First-principles data

formula  system  functional  remark  minimum Ti-N distance from the solute [angstrom]  minimum Ti-Ru distance from the solute [angstrom]  minimum Ti-Al distance from the solute [angstrom]  net atomic charge of the Ti solute (Bader) [e]  Voronoi volume of the Ti solute [Å³]
Ti at the coincidence-site interface formed by Ru(0001) and wurtzite-type AlN(0001̄) with N termination  solute at its lowest-energy site, one per 0.76 nm², with AlN strained 0.5% and 0.5% to fit a 4:3 surface-cell match at 30° rotation  r²SCAN  an idealized interface, with no sites tried inside the AlN  2.30  2.58  2.82  1.58  13.1